Simulation summary

At the r²SCAN level, La4BBrCl4 in C2/m shows an electronic density of states near the Fermi level (within about 0.2 eV) of 0.440 states/eV per atom. At the r²SCAN level, Ti4MnCo5(110) surface in P4/mmm (8.3 Å film) (remark: doubtful) shows an electronic density of states near the Fermi level (within about 0.2 eV) of 0.576 states/eV per atom, a DOS spin polarization near E_F of -5.10 % and a maximum local spin moment of 3.772 μB. At the HSE06 level, the (101) surface of Y5Sn3 in I4/mcm (8.1 Å film) shows an electronic density of states near the Fermi level (within about 0.2 eV) of 0.661 states/eV per atom. According to r2SCAN+SOC, Hf2Ti3Ge4(010) surface in P2_1/c (3.4 Å film) has an electronic density of states near the Fermi level (within about 0.2 eV) of 0.781 states/eV per atom. At the BLYP level, MoPd2(0001) surface in R-3m (6.7 Å film) shows an electronic density of states near the Fermi level (within about 0.2 eV) of 1.072 states/eV per atom. According to r²SCAN, Cu3Si2(0001) surface in R-3m (9.8 Å film) has an electronic density of states near the Fermi level (within about 0.2 eV) of 0.414 states/eV per atom. At the HSEsol+SOC level, the (11-20) surface of Ta3TiC2Sn2 in P3m1 (4.8 Å film) shows an electronic density of states near the Fermi level (within about 0.2 eV) of 0.244 states/eV per atom. According to rev-vdW-DF2, ScHfSn(100) surface in P4/nmm (10.5 Å film) has an electronic density of states near the Fermi level (within about 0.2 eV) of 1.109 states/eV per atom. At the r²SCAN level, Y3CuAl3Ge2(10-10) surface in P-62m (6.0 Å film) shows an electronic density of states near the Fermi level (within about 0.2 eV) of 0.271 states/eV per atom. At the r2SCAN+rVV10 level, the (101) surface of MoFe4 in I4/m (7.9 Å film) (remark: doubtful) shows an electronic density of states near the Fermi level (within about 0.2 eV) of 0.632 states/eV per atom, a DOS spin polarization near E_F of 1.55 % and a maximum local spin moment of 2.978 μB. According to r²SCAN, Ca2N2S(010) surface in C2/c (7.7 Å film) has an electronic density of states near the Fermi level (within about 0.2 eV) of 0.491 states/eV per atom. At the LDA level, ZrTi3C2S2 in P3m1 shows an electronic density of states near the Fermi level (within about 0.2 eV) of 0.242 states/eV per atom. At the SG4 level, MgSc2In in Pmmm shows an electronic density of states near the Fermi level (within about 0.2 eV) of 0.986 states/eV per atom and an average Fermi velocity of 2.512 10⁵ m/s. According to LDA, a (110) slab of IrCoCuAl (about 8 Å thick, with Ru for the outermost Al) has an electronic density of states near the Fermi level (within about 0.2 eV) of 1.288 states/eV per atom, a DOS spin polarization near E_F of -11.78 % and a maximum local spin moment of 1.296 μB. At the vdW-DF-cx level, a (110) slab of Sc2NiGa (about 9 Å thick (on the ordered crystal's own axes), with Pd for the outermost Ni) shows an electronic density of states near the Fermi level (within about 0.2 eV) of 0.775 states/eV per atom. At the HSE06 level, a (010) slab of Ta3Mo2Rh (about 13 Å thick ({110} on the underlying cubic axes), with Mn for the outermost Mo) shows an electronic density of states near the Fermi level (within about 0.2 eV) of 0.566 states/eV per atom. At the r2SCAN+SOC level, Sc2In3 in P4/m shows an electronic density of states near the Fermi level (within about 0.2 eV) of 0.646 states/eV per atom. According to r²SCAN, a (101) slab of Sr2Ag2In (about 9 Å thick (on the ordered crystal's own axes), with Ca for the outermost Sr) has an electronic density of states near the Fermi level (within about 0.2 eV) of 0.640 states/eV per atom. At the PBEsol level, AgMnO2(010) surface in C2/m (8.6 Å film) (remark: not the ground state) shows an electronic density of states near the Fermi level (within about 0.2 eV) of 0.276 states/eV per atom, a DOS spin polarization near E_F of 86.95 % and a maximum local spin moment of 3.407 μB. According to PBEsol, CaTiSb2 in R3m has an electronic density of states near the Fermi level (within about 0.2 eV) of 0.449 states/eV per atom and an average Fermi velocity of 3.937 10⁵ m/s. At the PBEsol level, FeCoPt2(110) surface in Pmmm (4.3 Å film) shows an electronic density of states near the Fermi level (within about 0.2 eV) of 1.095 states/eV per atom, a DOS spin polarization near E_F of -50.44 % and a maximum local spin moment of 3.059 μB. At the HSE06 level, Zr8N3O2(110) surface in C2/m (5.5 Å film) shows an electronic density of states near the Fermi level (within about 0.2 eV) of 0.555 states/eV per atom. At the r²SCAN level, Mg2Ti4CN(11-20) surface in P-3m1 (4.6 Å film) shows an electronic density of states near the Fermi level (within about 0.2 eV) of 0.892 states/eV per atom. At the PBEsol level, Ba4Mg5Y(110) surface in P4/mmm (5.8 Å film) shows an electronic density of states near the Fermi level (within about 0.2 eV) of 1.350 states/eV per atom.